Computed values

Q: What does DFT-r2SCAN give for Mg3HfPt4 (221) (Pmma)?
A: The surface energy is 1.44 J/m2.

Task: estimate the r2SCAN+rVV10 result for K2MgSnTe4 (110) (I-42m).
Answer: surface energy 0.31 J/m2

Task: estimate the DFT-r2SCAN result for Li5Mg2Ag5 (20-1) (C2/m).
Answer: surface energy 0.74 J/m2

Q: What does DFT-r2SCAN give for the (110) surface of CsCl-type GdAl (Pm-3m)?
A: The surface energy is 1.20 J/m2.

Q: What does DFT-r2SCAN give for Fe3Ir (110) (P4/mmm)?
A: The surface energy is 2.76 J/m2.

Task: estimate the r2SCAN+rVV10 result for La3In4Ge (213) (I4/mcm).
Answer: surface energy 1.07 J/m2

Q: What does DFT-r2SCAN give for CaZnSi (10-13) (P63/mmc)?
A: The surface energy is 1.08 J/m2.

Task: estimate the DFT-r2SCAN result for 4H-silver (20-23).
Answer: surface energy 0.99 J/m2
In experiments on Ag (Fm-3m), the mean surface energy is 1.14 J/m² (crystal-vapour).